Computed values

We ran PET-OMat-S (machine-learned potential) on Co2LaTaN4 [I-4m2] (at 6 GPa) and found that its volume is 12.5 Å³/atom. We ran PET-OMat-S+D3(BJ) (machine-learned potential) on CuAlCl2Br2 [Cm] (-2% [010] uniaxial strain) and found that its volume is 22.8 Å³/atom. When Li2TaNbO6 [R3] (-1% [0001] uniaxial strain) is calculated with GLLB-SC, the hole mass (harmonic mean over directions) is 2.622 m_e. We ran PBEsol on Ta2NbAl9 [Fmmm] (+0.8% [001] uniaxial strain) and found that its computed band gap is 0.00 eV.